Computed values

* SiGeO₄ [P6₃mc]: DFT (LDA) formation energy -2.41 eV per atom
* HfZrSe₄ (112̄0) surface [R3̄m], 10.0 Å thin film: DFT-PBE surface energy -0.31 J/m²
* alpha-Al₂O₃: HSE03 calculated band gap 7.73 eV [experiment: band gap = 8.8 eV (α, 300 K)]
* PbSe, (110)-oriented slab, approximately 15 Å thick, with Sn on the outermost Pb sites: LAK electron affinity 4.35 eV